First-principles data

| compound | symmetry | case | theory | remark | result | experiment |
|---|---|---|---|---|---|---|
| BAs | P6_3/mmc | -1% isotropic strain within the (0001) plane | r2SCAN+rVV10 | - | lattice constant a 3.334 Å; lattice constant c 7.508 Å; density 3.939 g/cm³; mean distance to the nearest neighbour 1.925 Å; shortest distance from B to its first shell of neighbours 1.925 Å; longest distance from B to its first shell of neighbours 1.925 Å | unstrained BAs (zincblende, F-43m): density = 5.22 g/cm³ (300 K) |
| Al2O3 | R3m | uniaxial [0001] strain of +1.6% | DFT-PBE | - | mean transverse strain -0.238 % | - |
| ZrSiC2 | R3m | uniaxial [0001] strain of +2.25% | WC | - | volume 13.3 Å³/atom | - |
| PbGeSSe | Pmm2 | - | DFT (LDA) | doubtful: it includes the strain energy of another functional's geometry | energy of formation -0.41 eV/atom | - |
| Pb4Zr2Sb2O13 | Imm2 | -3.6% uniaxial strain along [100] | PET-OMat-S (machine-learned potential) | - | volume 14.7 Å³/atom | - |
| SiSn | Cm | - | DFT-PBEsol | - | lattice constant a 22.00 Å; lattice constant b 4.195 Å; lattice constant c 7.373 Å; density 4.557 g/cm³; mean distance to the nearest neighbour 2.505 Å; β of the conventional cell 109.4 ° | - |
| ZrGeO4 | Cmmm | +3% uniaxial strain along [100] | GW (G0W0 from PBE) | - | calculated band gap 2.91 eV | - |
| SrAl2Si2 | P-3m1 | at 2 GPa | DFT-r2SCAN | - | volume 21.9 Å³/atom | - |
| Al5InN4As2 | Cm | +2.4% uniaxial strain along [001] | DFT-PBEsol | - | longest distance from In to its first shell of neighbours 2.143 Å; mean transverse strain -1.695 % | - |
| herzenbergite (SnS) | - | - | rev-vdW-DF2 | - | longest distance from S to its first shell of neighbours 2.695 Å | - |
| Ti2PdPtGe4 | Pm | lattice parameters set to PtPdNi2Ge4 values | DFT-PBE | - | density of states within about 0.2 eV of the Fermi level 0.435 states/eV per atom | - |
| Pb4SSeTe2 | Pmm2 | -1.6% isotropic strain within the (010) plane | DFT-PBE | - | energy relative to the unstrained cell 6.609 meV/atom; mean in-plane stress, positive in tension -2.194 GPa | - |
| CoMgSr3O6 | R-3c | ↑↓↑↓ spin stacking of (0001) planes | DFT-PBEsol | - | net moment 0.00 μB/atom | - |
| Hg2Zn2S3Se | P3m1 | - | DFT-r2SCAN | - | hole mass (harmonic mean over directions) 0.239 m_e; shear modulus (Hill average) 21.02 GPa; Young's modulus (Hill average) 56.76 GPa; elastic constant C11 88.64 GPa; elastic constant C12 48.64 GPa | - |
| Ni2PtRuSi4 | Pm | - | DFT (LDA) | - | density of states within about 0.2 eV of the Fermi level 0.361 states/eV per atom | - |
| AlB2N3 | Fmm2 | at p = 0.5 GPa | rev-vdW-DF2 | - | longest distance from B to its first shell of neighbours 1.515 Å; change in volume -1.750 % | - |